{"compound": "diamond-cubic Ge", "space_group": "Fd-3m", "system": "Si on Ge's site next to a vacancy of Ge, net spin 1 μB at charge -1 and 2 μB at charge -2", "method": "HISS", "remark": "the spin is unsure; the pair isn't bound at some charges; from an extrapolated curve; such barriers missed their lab check, and real ones can be far lower", "classical capture barrier from the configuration-coordinate curves (electron capture at charge -1) [eV]": 0.40}
{"compound": "α-aluminium oxide", "space_group": "R-3c, rhombohedral", "system": "(V_O–La_Al) defect complex, spin-polarized, total moment 0 μB at charge state 0 and 1 μB at charge state -1", "method": "hybrid DFT (HSE06)", "remark": "such barriers missed their lab check, and real ones can be far lower", "classical capture barrier from the configuration-coordinate curves (electron capture at charge 0) [eV]": 0.00, "Marcus capture barrier (electron capture at charge 0) [eV]": 0.00}
{"compound": "wurtzite GaN", "space_group": "P63mc", "system": "Ge on Ga's site next to interstitial N, net spin 2 μB at charge +2 and 1 μB at charge +1", "method": "DD-r2SCAN", "remark": "the pair isn't bound at some charges; from an extrapolated curve; such barriers missed their lab check, and real ones can be far lower", "classical capture barrier from the configuration-coordinate curves (electron capture at charge +2) [eV]": 0.55}
{"compound": "4H-carborundum", "system": "complex formed by a Si vacancy and a vanadium-for-Si substitution, Si(h) and Si(k) sites, total magnetization 1 μ_B (q = 0) and 2 μ_B (q = -1)", "method": "HISS", "remark": "the same atoms are lower as another defect; the spin is unsure; may be a broken-symmetry spin state; such barriers missed their lab check, and real ones can be far lower", "classical capture barrier from the configuration-coordinate curves (electron capture at charge 0) [eV]": 2.23, "Marcus capture barrier (electron capture at charge 0) [eV]": 1.61, "Marcus capture barrier (hole capture at charge -1) [eV]": 2.31}
{"compound": "monoclinic zirconium oxide", "space_group": "P21/c, monoclinic", "system": "Bi_Zr defect, spin-polarized, total moment 1 μB at charge state 0 and 0 μB at charge state -1", "method": "HISS", "remark": "one charge is never the lowest (negative U); such barriers missed their lab check, and real ones can be far lower", "classical capture barrier from the configuration-coordinate curves (electron capture at charge 0) [eV]": 1.68, "Marcus capture barrier (electron capture at charge 0) [eV]": 1.90}
{"compound": "β-gallia", "space_group": "C2/m, monoclinic", "system": "(V_Ga–Mg_Ga) defect complex, at Ga sites with 4 O neighbors (average 1.84 Å) and 6 O neighbors (average 2.00 Å), spin moment 2 μB in the -2 charge state and 1 μB in the -3 charge state, with the -3 charge state in a metastable structure", "method": "DFT (r2SCAN)", "remark": "the pair isn't bound at some charges; its two charges lie on unlike sites; such barriers missed their lab check, and real ones can be far lower", "classical capture barrier from the configuration-coordinate curves (electron capture at charge -2) [eV]": 0.03, "Marcus capture barrier (electron capture at charge -2) [eV]": 0.02}
{"compound": "rutile TiO2", "space_group": "P42/mnm", "system": "Os on Ti's site, net spin 0 μB at charge +4 and 1 μB at charge +3", "method": "HISS", "remark": "an unsure charge correction; depends on the cell's size; the host also self-traps holes; such barriers missed their lab check, and real ones can be far lower", "classical capture barrier from the configuration-coordinate curves (hole capture at charge +3) [eV]": 0.01, "Marcus capture barrier (hole capture at charge +3) [eV]": 0.01}
{"compound": "diamond cubic elemental silicon", "system": "(Sb_Si–C_Si) defect complex, spin-polarized, total moment 1 μB at charge state 0 and 0 μB at charge state -1", "method": "DD-r2SCAN", "remark": "from an extrapolated curve; such barriers missed their lab check, and real ones can be far lower", "classical capture barrier from the configuration-coordinate curves (hole capture at charge -1) [eV]": 1.53}
{"compound": "zinc-blende gallium monoarsenide", "space_group": "F-43m, cubic", "system": "(H_i–V_Ga) defect complex, spin-polarized, total moment 1 μB at charge state -1 and 0 μB at charge state -2", "method": "DFT (r2SCAN)", "remark": "from an extrapolated curve; such barriers missed their lab check, and real ones can be far lower", "classical capture barrier from the configuration-coordinate curves (hole capture at charge -2) [eV]": 0.32}
{"compound": "zinc-blende GaP", "space_group": "F-43m", "system": "Pt on Ga's site, net spin 1 μB at charge -2 and 0 μB at charge -3", "method": "hybrid DFT (HSE06)", "remark": "such barriers missed their lab check, and real ones can be far lower", "classical capture barrier from the configuration-coordinate curves (electron capture at charge -2) [eV]": 0.00, "Marcus capture barrier (electron capture at charge -2) [eV]": 0.00}
{"compound": "rutile germanium oxide", "space_group": "P42/mnm, tetragonal", "system": "Cr_Ge defect, spin-polarized, total moment 2 μB at charge state 0 and 3 μB at charge state -1", "method": "HISS", "remark": "such barriers missed their lab check, and real ones can be far lower", "classical capture barrier from the configuration-coordinate curves (electron capture at charge 0) [eV]": 1.43, "Marcus capture barrier (electron capture at charge 0) [eV]": 1.49, "classical capture barrier from the configuration-coordinate curves (hole capture at charge -1) [eV]": 0.15, "Marcus capture barrier (hole capture at charge -1) [eV]": 0.13}
{"compound": "ordered Hf0.5Zr0.5O2", "space_group": "Pc, monoclinic", "system": "(V_O–V_O) defect complex, two O sites: 2 Hf + 1 Zr at d̄ = 2.11 Å, and 2 Hf + 2 Zr at d̄ = 2.19 Å, M = 0 μB (q = +2), 1 μB (q = +1)", "method": "DD-r2SCAN", "remark": "a lower electronic state was found; from an extrapolated curve; such barriers missed their lab check, and real ones can be far lower", "classical capture barrier from the configuration-coordinate curves (electron capture at charge +2) [eV]": 0.19}
{"compound": "ZnTe", "space_group": "F-43m", "system": "Ni on Zn's site, net spin 2 μB at charge 0 and 1 μB at charge -1", "method": "hybrid DFT (HSE06)", "remark": "from an extrapolated curve; such barriers missed their lab check, and real ones can be far lower", "classical capture barrier from the configuration-coordinate curves (hole capture at charge -1) [eV]": 1.11}
{"compound": "α-quartz silicon(IV) oxide", "space_group": "P3221, trigonal", "system": "(F_i–Hf_Si) defect complex, overall spin moment 1 μB when the defect charge is 0, 0 μB when it is -1, metastable arrangement when it is -1", "method": "HISS", "remark": "from an extrapolated curve; such barriers missed their lab check, and real ones can be far lower", "classical capture barrier from the configuration-coordinate curves (hole capture at charge -1) [eV]": 0.14}
{"compound": "bixbyite In2O3", "space_group": "Ia-3", "system": "N on O's site next to interstitial H, net spin 1 μB at charge +1 and 0 μB at charge 0, in a metastable form at charge 0", "method": "HISS", "remark": "one charge is never the lowest (negative U); such barriers missed their lab check, and real ones can be far lower", "classical capture barrier from the configuration-coordinate curves (electron capture at charge +1) [eV]": 0.00, "Marcus capture barrier (electron capture at charge +1) [eV]": 0.00}
{"compound": "BN (boron nitride)", "space_group": "F-43m, cubic", "system": "N_B defect, overall spin moment 1 μB when the defect charge is -1, 0 μB when it is -2, metastable arrangement when it is -1", "method": "DD-r2SCAN", "remark": "such barriers missed their lab check, and real ones can be far lower", "classical capture barrier from the configuration-coordinate curves (electron capture at charge -1) [eV]": 0.08, "Marcus capture barrier (electron capture at charge -1) [eV]": 0.14}
{"compound": "wurtzite zinc monoxide", "system": "Cr_Zn defect, spin-polarized, total moment 2 μB at charge state +2 and 3 μB at charge state +1", "method": "DFT (r2SCAN)", "remark": "from an extrapolated curve; such barriers missed their lab check, and real ones can be far lower", "classical capture barrier from the configuration-coordinate curves (electron capture at charge +2) [eV]": 0.10, "Marcus capture barrier (electron capture at charge +2) [eV]": 0.10, "Marcus capture barrier (hole capture at charge +1) [eV]": 0.00}
{"compound": "gallium(III) antimonide-I", "system": "V_Ga defect, spin-polarized, total moment 2 μB at charge state -1 and 1 μB at charge state -2", "method": "DD-r2SCAN", "remark": "the spin is unsure; depends on the cell's size; from an extrapolated curve; such barriers missed their lab check, and real ones can be far lower", "classical capture barrier from the configuration-coordinate curves (electron capture at charge -1) [eV]": 0.34, "classical capture barrier from the configuration-coordinate curves (hole capture at charge -2) [eV]": 0.49}
{"compound": "wurtzite AlN", "space_group": "P63mc", "system": "Au on Al's site, net spin 2 μB at charge 0 and 1 μB at charge -1", "method": "HISS", "remark": "from an extrapolated curve; such barriers missed their lab check, and real ones can be far lower", "classical capture barrier from the configuration-coordinate curves (hole capture at charge -1) [eV]": 1.63}
{"compound": "monoclinic hafnium dioxide", "system": "(H_i–Ti_Hf) defect complex, spin-polarized, total moment 1 μB at charge state -2 and 2 μB at charge state -3", "method": "DFT (r2SCAN)", "remark": "the pair isn't bound at some charges; one charge would lose its carrier to a band; such barriers missed their lab check, and real ones can be far lower", "classical capture barrier from the configuration-coordinate curves (electron capture at charge -2) [eV]": 0.22}
{"compound": "β-trisilicon tetranitride", "space_group": "P63/m, hexagonal", "system": "(Hf_Si–Ge_Si) defect complex, overall spin moment 1 μB when the defect charge is -1, 0 μB when it is -2, metastable arrangement when it is -2", "method": "DFT (r2SCAN)", "remark": "one charge is never the lowest (negative U); from an extrapolated curve; such barriers missed their lab check, and real ones can be far lower", "classical capture barrier from the configuration-coordinate curves (hole capture at charge -2) [eV]": 1.73}
{"compound": "rhombohedral perovskite lanthanum aluminum oxide", "system": "V_Al defect, overall spin moment 2 μB when the defect charge is +1, 1 μB when it is 0, metastable arrangement when it is 0", "method": "HISS", "remark": "the same atoms are lower as another defect; the carrier changes its orbital on the way; from an extrapolated curve; such barriers missed their lab check, and real ones can be far lower", "classical capture barrier from the configuration-coordinate curves (electron capture at charge +1) [eV]": 1.63, "classical capture barrier from the configuration-coordinate curves (hole capture at charge 0) [eV]": 0.01}
{"compound": "sphalerite zinc monoselenide", "system": "As_Se defect, spin-polarized, total moment 0 μB at charge state +1 and 1 μB at charge state 0", "method": "DFT (r2SCAN)", "remark": "one vibration describes it poorly; one charge would lose its carrier to a band; from an extrapolated curve; such barriers missed their lab check, and real ones can be far lower", "classical capture barrier from the configuration-coordinate curves (hole capture at charge 0) [eV]": 0.49}
{"compound": "InGaZnO4 (indium gallium zinc oxide)", "space_group": "P2/m, monoclinic", "system": "(Zn_Ga–Si_Ga) defect complex, cation-ordered cell, M = 1 μB at charge +1, M = 0 μB at charge 0", "method": "DD-r2SCAN", "remark": "the carrier changes its orbital on the way; such barriers missed their lab check, and real ones can be far lower", "classical capture barrier from the configuration-coordinate curves (electron capture at charge +1) [eV]": 0.63, "Marcus capture barrier (electron capture at charge +1) [eV]": 0.95, "Marcus capture barrier (hole capture at charge 0) [eV]": 0.00}